We ran RPBE on Y2Ga4ScAlN8 (P3m1) (remark: doubtful: it includes the strain energy of another functional's geometry) and found that its energy of mixing from YGa2AlN4 and YGa2ScN4 in the P3m1 structure is 5.141 meV/atom.